Computed values

Fe1 In1 V6 (#200)
functional: r²SCAN
mean atomic spin moment of vanadium including its induced spin density: 0.47 μ_B
mean atomic spin moment of iron including its induced spin density: 1.79 μ_B

Mg1 O10 P2 V2 (#14)
functional: r2SCAN+U
mean atomic spin moment of vanadium including its induced spin density: 1 μ_B

F6 Mo1 Na3 (#14)
functional: r2SCAN+U
mean atomic spin moment of molybdenum including its induced spin density: 3 μ_B

Te1 Ti1 (#62)
functional: r²SCAN
mean atomic spin moment of titanium including its induced spin density: 1.29 μ_B

F6 Mo1 Na2 Tl1 (#14)
functional: r2SCAN+U
mean atomic spin moment of molybdenum including its induced spin density: 3 μ_B

Br6 Tl1 W1 (#15)
functional: r2SCAN+U+rVV10
mean atomic spin moment of tungsten including its induced spin density: 1 μ_B

Ag1 O3 Ru1 (#47)
functional: r²SCAN
remark: With all its spins parallel, the crystal lies 55 meV per spin above this order in r2SCAN, which is far less than in the model. So its spins don't follow the model, and none of these values can be relied on
mean atomic spin moment of ruthenium including its induced spin density: 1.4 μ_B

Nb1 O4 V1 (#13)
functional: r2SCAN+U
mean atomic spin moment of vanadium including its induced spin density: 2 μ_B